* orthorhombic CuScO3 (Pnma), (110) face: r2SCAN meta-GGA surface energy per unit area 1.50 J/m^2